According to r2SCAN meta-GGA, H-substituted cubic SrTiO₃ (Pm-3m) ([H] = 6.2×10²⁰ cm⁻³, 1.23% of O sites) (non-SOC calculation, ordered array of neutral impurities, host at its undoped r2SCAN lattice constants) (remark: not checked against measurements) has a shift on doping of the lowest level into which the valence band edge splits of -0.252 eV, a spectral weight of the lowest level into which the valence band edge splits of 12 %, a shift on doping of the second-lowest level into which the valence band edge splits of -0.019 eV and a spectral weight of the second-lowest level into which the valence band edge splits of 84 %.
According to LAK on r2SCAN geometries, In2O3 (Ia-3) with Ce on 6.25% of the In sites (1.9×10²¹ cm⁻³) (periodic array of neutral dopants, site beside 6 O, at the undoped r2SCAN lattice, site symmetry 2, no spin-orbit coupling) (remark: not checked against measurements; another form is close in energy, and other methods may prefer it; dopant states pin the Fermi level, so the carrier count is an estimate) has a shift on doping of the lowest level into which the valence band edge splits (minority spin) of -0.165 eV, a spectral weight of the lowest level into which the valence band edge splits (minority spin) of 18 %, a shift on doping of the second-lowest level into which the valence band edge splits (minority spin) of -0.048 eV and a spectral weight of the second-lowest level into which the valence band edge splits (minority spin) of 74 %.
At the TASK on r2SCAN geometries level, Si-doped cubic BN (F-43m) with 3.12% of the N sites substituted (2.7×10²¹ cm⁻³) (without spin-orbit coupling, r2SCAN cell size and shape kept as before doping, periodically spaced neutral dopants, local point group 3m) (remark: not checked against measurements; another form is close in energy, and other methods may prefer it) shows a shift on doping of the lowest level into which the valence band edge splits (majority spin) of -0.490 eV, a spectral weight of the lowest level into which the valence band edge splits (majority spin) of 21 %, a shift on doping of the second-lowest level into which the valence band edge splits (majority spin) of -0.441 eV, a spectral weight of the second-lowest level into which the valence band edge splits (majority spin) of 48 %, a shift on doping of the third-lowest level into which the valence band edge splits (majority spin) of 1.552 eV and a spectral weight of the third-lowest level into which the valence band edge splits (majority spin) of 11 %.
At the r2SCAN meta-GGA level, Zn2SnO4 (P4122) with Si on 6.25% of the Zn sites (1.5×10²¹ cm⁻³) (periodic array of neutral dopants, site beside 4 O, at the undoped r2SCAN lattice, site symmetry 2, no spin-orbit coupling) (remark: not checked against measurements; another form is close in energy, and other methods may prefer it) shows a shift on doping of the lowest level into which the valence band edge splits of -0.526 eV, a spectral weight of the lowest level into which the valence band edge splits of 11 %, a shift on doping of the second-lowest level into which the valence band edge splits of 0.019 eV and a spectral weight of the second-lowest level into which the valence band edge splits of 67 %.
At the HSE06 on r2SCAN geometries level, Ge-doped cubic BN (F-43m) with 3.12% of the N sites substituted (2.7×10²¹ cm⁻³) (without spin-orbit coupling, r2SCAN cell size and shape kept as before doping, periodically spaced neutral dopants, local point group 3m) (remark: not checked against measurements; another form is close in energy, and other methods may prefer it) shows a shift on doping of the lowest level into which the valence band edge splits (majority spin) of -0.472 eV, a spectral weight of the lowest level into which the valence band edge splits (majority spin) of 23 %, a shift on doping of the second-lowest level into which the valence band edge splits (majority spin) of -0.431 eV, a spectral weight of the second-lowest level into which the valence band edge splits (majority spin) of 50 %, a shift on doping of the third-lowest level into which the valence band edge splits (majority spin) of 1.705 eV and a spectral weight of the third-lowest level into which the valence band edge splits (majority spin) of 9 %.
At the LAK on r2SCAN geometries level, GaN (P63mc) with P on 1.39% of the N sites (6.1×10²⁰ cm⁻³) (periodic array of neutral dopants, at the undoped r2SCAN lattice, no spin-orbit coupling) (remark: not checked against measurements) shows a shift on doping of the lowest level into which the valence band edge splits of -0.152 eV, a spectral weight of the lowest level into which the valence band edge splits of 28 %, a shift on doping of the second-lowest level into which the valence band edge splits of 0.134 eV and a spectral weight of the second-lowest level into which the valence band edge splits of 66 %.
According to r2SCAN meta-GGA, zinc-blende SiC (3C, F-43m) with 6.25% S substitution on the Si sublattice (3.0×10²¹ dopants/cm³) (without spin-orbit coupling, r2SCAN cell size and shape kept as before doping, periodically spaced neutral dopants, local point group 3m) (remark: not checked against measurements; another form is close in energy, and other methods may prefer it) has a shift on doping of the lowest level into which the valence band edge splits of -0.142 eV, a spectral weight of the lowest level into which the valence band edge splits of 62 %, a shift on doping of the second-lowest level into which the valence band edge splits of 0.051 eV, a spectral weight of the second-lowest level into which the valence band edge splits of 20 %, a shift on doping of the third-lowest level into which the valence band edge splits of 0.832 eV and a spectral weight of the third-lowest level into which the valence band edge splits of 9 %.
At the r2SCAN meta-GGA level, MgZnO₂ (Pmc21) with 6.25% of the Mg sites occupied by Sn (1.3×10²¹ cm⁻³) (ordered alloy, periodically repeated neutral dopants, lattice constants fixed at the undoped r2SCAN values, no SOC) (remark: not checked against measurements) shows a shift on doping of the lowest level into which the valence band edge splits of -0.112 eV, a spectral weight of the lowest level into which the valence band edge splits of 43 %, a shift on doping of the second-lowest level into which the valence band edge splits of 0.088 eV and a spectral weight of the second-lowest level into which the valence band edge splits of 45 %.